First-principles data

* Bi2Te2S, v_Te^0 in a sheet, calculated in a cell of 35 atoms: DFT (PBE) E_vac − E_CBM 4.39 eV
* 4H-SiC (10-10), H-passivated thin film, t = 10.7 Å: DFT (PBEsol) E_vac − E_CBM 2.53 eV
* GaAl4As5 [R3m], (11-20) surface, 6.1 Å film: PBE+D3(BJ) E_vac − E_CBM 5.02 eV
* HfPtS4 [P2/m], sheet, 1 layer: DFT (PBEsol) (remark: doubtful: the cell's symmetry or starting geometry may have kept it from a lower structure) E_vac − E_CBM 5.28 eV
* rock-salt PbSe (001) [Fm-3m], film 18.3 angstroms in thickness: HSE06@PBE E_vac − E_CBM 3.59 eV; vs experiment: PbSe (Fm-3m): electron affinity 4.2 eV
* Nb2O5 (010) [Pmmn], film 12.9 angstroms in thickness: DFT (PBE) E_vac − E_CBM 4.74 eV; vs experiment: Nb2O5 (phase not stated): electron affinity 4.25 eV (from conduction band minimum versus vacuum)
* MoTe4Br, v_Te^0 (site 1 of 4) in a sheet, calculated in a cell of 36 atoms: HSE06@PBE E_vac − E_CBM 3.87 eV
* ordered Hf0.5Ti0.5S2, Hf_Ti^0 in a sheet, calculated in a cell of 36 atoms: TPSS E_vac − E_CBM 5.61 eV
* Mo3SeS5, 2D form: DFT (PBE) (remark: doubtful) E_vac − E_CBM 4.34 eV
* InGaSe2 [P-3m1], sheet, 2 layers: PBE+D3(BJ) E_vac − E_CBM 4.38 eV
* In3PAsSb (010) [Cm], film 8.7 angstroms in thickness: PW91 E_vac − E_CBM 3.87 eV
* ZrHf2Se4Te2 [C2/m], 2D form, thickness 1 layer: r2SCAN+rVV10 E_vac − E_CBM 4.97 eV